DFT results

amorphous phase of In-Ga-Zn-O with 1:4:1 cation stoichiometry, O atom (neighbours Ga at 1.92 Å (which has 4 O), Zn at 1.95 Å (4 O), Ga at 2.00 Å (5 O), Ga at 2.01 Å (4 O); 2.87 Å from the defect) at an O vacancy (charge 0; the missing O was bonded to 2 Ga; nearest metals Ga at 1.7 Å, Ga at 1.7 Å, Zn at 2.7 Å, Ga at 2.9 Å and Zn at 3.1 Å) by r²SCAN with half a core hole (remark: such values missed their lab check; a learned potential made the glass) -> O K-edge XAS onset shift vs. the same atom in the defect-free structure -0.34 eV, O K-edge absorption centroid shift relative to the same atom without the defect 0.03 eV
low-density non-crystalline InGaZnO4 (mass density 4.75 g/cm³), O atom (neighbours In at 2.08 Å (which has 4 O), In at 2.09 Å (5 O), In at 2.13 Å (3 O); 2.43 Å from the defect) at an O vacancy (charge 0; the missing O was bonded to 2 In and 1 Ga; nearest metals In at 1.5 Å, Ga at 1.7 Å, Zn at 2.5 Å, In at 2.7 Å and Ga at 3.0 Å) by LAK with a full core hole on r²SCAN geometries (remark: such values missed their lab check; a learned potential made the glass; includes a lasting rearrangement of the glass) -> O K-edge XAS onset shift vs. the same atom in the defect-free structure 0.08 eV, O K-edge absorption centroid shift relative to the same atom without the defect -0.29 eV
a-In-Ga-O (cation ratio In:Ga = 2:1), O atom (of a hydroxyl; neighbours In at 2.09 Å (which has 7 O), In at 2.19 Å (6 O), In at 2.36 Å (6 O); H at 1.006 Å; 1.01 Å from the defect) at interstitial H (charge +1; as a hydroxyl; nearest metals In at 2.3 Å, In at 2.5 Å, In at 2.8 Å, In at 2.8 Å and In at 2.8 Å) by LAK with a full core hole on r²SCAN geometries (remark: such values missed their lab check; a learned potential made the glass) -> O K-edge XAS onset shift vs. the same atom in the defect-free structure 2.16 eV, O K-edge absorption centroid shift relative to the same atom without the defect 1.44 eV
amorphous Ga-Zn oxide (Ga:Zn = 2:1), O atom (neighbours Ga at 1.84 Å (which has 3 O), Zn at 1.86 Å (3 O), Zn at 1.93 Å (4 O); 2.34 Å from the defect) at an O vacancy (charge 0; the missing O was bonded to 2 Ga and 1 Zn; nearest metals Ga at 1.5 Å, Ga at 1.6 Å, Zn at 2.4 Å, Zn at 3.1 Å and Ga at 3.2 Å) by r²SCAN with half a core hole (remark: such values missed their lab check; a learned potential made the glass) -> O K-edge XAS onset shift vs. the same atom in the defect-free structure -0.32 eV, O K-edge absorption centroid shift relative to the same atom without the defect -0.14 eV
amorphous In-Ga-Zn oxide (In:Ga:Zn = 1:3:6), O atom (of those within 4 Å) whose 1s level changes most at an O vacancy (charge +2) by r²SCAN with half a core hole (remark: such values missed their lab check; a learned potential made the glass; some sites aren't minima in HSE06; most sites include a lasting rearrangement of the glass) -> site-averaged O K-edge onset shift ΔE_onset (37 sites, relative to the same atom in the defect-free cell) -0.17 eV, displacement of the oxygen K-edge absorption threshold energy from the same atom's defect-free value, minimum over 37 sites -1.35 eV, shift in the O K-edge onset energy relative to the same atom in the defect-free structure, highest value among 37 sites 0.54 eV, 1σ width of the distribution of O K-edge absorption onset shifts over 37 sites 0.46 eV, average defect-induced shift in the oxygen K-edge absorption onset over the 4 sites with 2 Ga and 1 Zn bonded neighbours, each referenced to the same atom without the defect -0.16 eV, average defect-induced shift in the oxygen K-edge absorption onset over the 3 sites with 2 Ga and 2 Zn bonded neighbours, each referenced to the same atom without the defect 0.11 eV
amorphous In-Ga-Zn oxide (In:Ga:Zn = 1:1:2), O atom (of a hydroxyl; neighbours Zn at 1.94 Å (which has 4 O), Zn at 2.14 Å (5 O), Zn at 2.16 Å (4 O); H at 0.967 Å; 0.97 Å from the defect) at interstitial H (charge +1; as a hydroxyl; nearest metals Zn at 2.5 Å, Zn at 2.6 Å, Zn at 2.6 Å, Zn at 2.9 Å and Zn at 3.0 Å) by LAK with a full core hole on r²SCAN geometries (remark: such values missed their lab check; a learned potential made the glass; includes a lasting rearrangement of the glass) -> O K-edge XAS onset shift vs. the same atom in the defect-free structure 0.94 eV, O K-edge absorption centroid shift relative to the same atom without the defect 1.03 eV
a-Ga-Zn-O (cation ratio Ga:Zn = 5:1), O atom (neighbours Ga at 1.77 Å (which has 4 O), Ga at 1.78 Å (4 O); 2.84 Å from the defect) at an O vacancy (charge +2; the missing O was bonded to 3 Ga; nearest metals Ga at 2.2 Å, Ga at 2.4 Å, Ga at 2.5 Å, Ga at 2.5 Å and Ga at 2.8 Å) by LAK with a full core hole on r²SCAN geometries (remark: such values missed their lab check; a learned potential made the glass; includes a lasting rearrangement of the glass) -> O K-edge XAS onset shift vs. the same atom in the defect-free structure -1.40 eV, O K-edge absorption centroid shift relative to the same atom without the defect 0.00 eV
a-In-Ga-O (cation ratio In:Ga = 1:5), O atom (neighbours Ga at 1.77 Å (which has 4 O), Ga at 1.82 Å (3 O); 2.96 Å from the defect) at an O vacancy (charge 0; the missing O was bonded to 3 Ga; nearest metals Ga at 1.5 Å, Ga at 1.5 Å, Ga at 3.4 Å, Ga at 3.7 Å and Ga at 3.7 Å) by r²SCAN with half a core hole (remark: such values missed their lab check; a learned potential made the glass; includes a lasting rearrangement of the glass) -> O K-edge XAS onset shift vs. the same atom in the defect-free structure -0.71 eV, O K-edge absorption centroid shift relative to the same atom without the defect -0.10 eV
a-In-Ga-O (cation ratio In:Ga = 1:1), O atom (of a hydroxyl; neighbours Ga at 1.89 Å (which has 4 O), In at 2.16 Å (5 O), In at 2.61 Å (6 O); H at 1.040 Å; 1.04 Å from the defect) at interstitial H (charge +1; as a hydroxyl; nearest metals Ga at 2.4 Å, Ga at 2.7 Å, In at 2.8 Å, In at 2.8 Å and In at 2.8 Å) by r²SCAN with half a core hole (remark: such values missed their lab check; a learned potential made the glass) -> O K-edge XAS onset shift vs. the same atom in the defect-free structure 1.70 eV, O K-edge absorption centroid shift relative to the same atom without the defect 1.58 eV
a-In-Zn-O (cation ratio In:Zn = 1:1), O atom (of a hydroxyl; neighbours Zn at 2.03 Å (which has 4 O), In at 2.22 Å (6 O), In at 2.41 Å (5 O); H at 0.980 Å; 0.98 Å from the defect) at interstitial H (charge +1; as a hydroxyl; nearest metals In at 2.4 Å, Zn at 2.4 Å, In at 2.7 Å, Zn at 2.7 Å and In at 2.7 Å) by LAK with a full core hole on r²SCAN geometries (remark: such values missed their lab check; a learned potential made the glass) -> O K-edge XAS onset shift vs. the same atom in the defect-free structure 2.14 eV, O K-edge absorption centroid shift relative to the same atom without the defect 0.86 eV
amorphous In-Ga-Zn oxide (In:Ga:Zn = 3:2:1), O atom (neighbours Ga at 1.89 Å (which has 3 O), Zn at 1.93 Å (4 O), In at 2.11 Å (5 O); 3.18 Å from the defect) at an O vacancy (charge 0; the missing O was bonded to 2 In, 1 Ga and 1 Zn; nearest metals Zn at 1.7 Å, Ga at 1.7 Å, In at 2.6 Å, In at 3.0 Å and In at 3.7 Å) by r²SCAN with a full core hole (remark: such values missed their lab check; a learned potential made the glass) -> O K-edge XAS onset shift vs. the same atom in the defect-free structure -0.45 eV, O K-edge absorption centroid shift relative to the same atom without the defect 0.09 eV
amorphous In-Zn oxide (In:Zn = 2:1), O atom (of a hydroxyl; neighbours Zn at 1.96 Å (which has 4 O), In at 2.30 Å (6 O), In at 2.30 Å (5 O); H at 0.975 Å; 0.98 Å from the defect) at interstitial H (charge +1; as a hydroxyl; nearest metals In at 2.6 Å, Zn at 2.6 Å, In at 2.7 Å, In at 2.7 Å and In at 3.0 Å) by r²SCAN with a full core hole (remark: such values missed their lab check; a learned potential made the glass; includes a lasting rearrangement of the glass) -> O K-edge XAS onset shift vs. the same atom in the defect-free structure 1.89 eV, O K-edge absorption centroid shift relative to the same atom without the defect 1.29 eV
amorphous phase of In-Ga-Zn-O with 1:3:2 cation stoichiometry, O atom (of a hydroxyl; neighbours Zn at 1.91 Å (which has 4 O), Zn at 2.01 Å (4 O), Zn at 2.09 Å (5 O); H at 0.993 Å; 0.99 Å from the defect) at interstitial H (charge +1; as a hydroxyl; nearest metals Ga at 2.3 Å, Zn at 2.4 Å, Zn at 2.4 Å, Ga at 2.7 Å and Zn at 2.7 Å) by LAK with a full core hole on r²SCAN geometries (remark: such values missed their lab check; a learned potential made the glass) -> O K-edge XAS onset shift vs. the same atom in the defect-free structure 1.66 eV, O K-edge absorption centroid shift relative to the same atom without the defect 1.01 eV
amorphous phase of In-Ga-Zn-O with 2:1:1 cation stoichiometry, O atom (of a hydroxyl; neighbours Ga at 1.89 Å (which has 4 O), Zn at 2.17 Å (5 O), In at 2.19 Å (5 O); H at 1.012 Å; 1.01 Å from the defect) at interstitial H (charge +1; as a hydroxyl; nearest metals Ga at 2.5 Å, In at 2.6 Å, In at 2.6 Å, Zn at 2.8 Å and In at 2.9 Å) by LAK with a full core hole on r²SCAN geometries (remark: such values missed their lab check; a learned potential made the glass) -> O K-edge XAS onset shift vs. the same atom in the defect-free structure 2.20 eV, O K-edge absorption centroid shift relative to the same atom without the defect 1.32 eV
amorphous In-Ga-Zn oxide (In:Ga:Zn = 2:1:3), O atom (neighbours Ga at 1.90 Å (which has 4 O), Zn at 2.04 Å (4 O), Zn at 2.19 Å (4 O), In at 2.21 Å (5 O); 2.19 Å from the defect) at an O vacancy (charge 0; the missing O was bonded to 3 In and 1 Zn; nearest metals In at 2.2 Å, In at 2.3 Å, Zn at 2.4 Å, Zn at 3.2 Å and Zn at 3.2 Å) by r²SCAN with half a core hole (remark: such values missed their lab check; a learned potential made the glass; it may ionize in a larger cell; includes a lasting rearrangement of the glass) -> O K-edge XAS onset shift vs. the same atom in the defect-free structure -0.01 eV, O K-edge absorption centroid shift relative to the same atom without the defect -0.40 eV
amorphous phase of In-Ga-Zn-O with 2:2:1 cation stoichiometry, O atom (of a hydroxyl; neighbours Ga at 1.83 Å (which has 4 O), In at 2.18 Å (5 O); H at 0.986 Å; 0.99 Å from the defect) at interstitial H (charge +1; as a hydroxyl; nearest metals Ga at 2.3 Å, Ga at 2.5 Å, Zn at 2.6 Å, In at 2.7 Å and Zn at 3.2 Å) by LAK with a full core hole on r²SCAN geometries (remark: such values missed their lab check; a learned potential made the glass) -> O K-edge XAS onset shift vs. the same atom in the defect-free structure 1.18 eV, O K-edge absorption centroid shift relative to the same atom without the defect 0.85 eV